| Crystal | Symmetry | Case | Theory | Remark | Result |
|---|---|---|---|---|---|
| alpha-copper(II) orthovanadate | - | B incorporated on the Cu sublattice (5-fold site), 1 in every 6 substituted | DFT-PBEsol | - | electronic DOS in a window of about ±0.4 eV centered on the Fermi energy 0.278 states/eV per atom; near-EF spin polarization -35.04 %; cell spin magnetic moment 1.999 Bohr magnetons; maximum site-projected spin moment 0.468 Bohr magnetons |
| tetragonal beryllium zinc selenide (BeZn₃Se₄) | #121 | - | PET-OMat-S+D3(BJ) (machine-learned potential) | - | volume per atom 21.0 Å³/atom |
| Ti₂Rh₃ intermetallic | - | slab model of the (001) surface, ~8 Å thick, outermost Rh replaced by Ir | HISS | - | calculated bandgap energy 0.00 eV |
| Rh₅Zn intermetallic | - | slab model of the (101) surface, slab thickness ca. 10 Å, Miller indices {331} in the underlying cubic lattice, Co substitution at the outermost Rh positions | DFT-HSE06 | doubtful | E_vac − EF 4.23 eV |